First-principles data

hafnia [Pca2₁, no. 29], Sc–F complex (ScHf–FO), charge +1, spin 1/2, on the O site with 3 Hf at a mean 2.10 Å, about C1 symmetry, nucleus: Sc with 6 O at 2.08 to 2.27 Å and 1 F at 2.15 Å, part of the defect, 2.27 Å from the atom with the most spin
functional: PBEsol on HSE06 geometries
remark: transition-metal guests' couplings missed their lab check; a lower, rearranged state exists; the electron may be partly the host's own
isotropic ⁴⁵Sc hyperfine coupling a: -5.81 MHz
axial ⁴⁵Sc hyperfine coupling b (A∥ = a + 2b): 0.89 MHz

4H-SiC [P63mc], P on C's site next to Sc on Si's site, 4H polytype, charge +1, spin 1/2, on the quasi-cubic site of C and the quasi-cubic site of Si, about Cs symmetry, nucleus: Sc with 4 C at 2.07 to 2.37 Å and 1 P at 2.43 Å, part of the defect, 2.14 Å from the atom with the most spin
functional: PBEsol on HSE06 geometries
remark: transition-metal guests' couplings missed their lab check
isotropic ⁴⁵Sc hyperfine coupling a: -0.94 MHz
axial ⁴⁵Sc hyperfine coupling b (A∥ = a + 2b): 23.6 MHz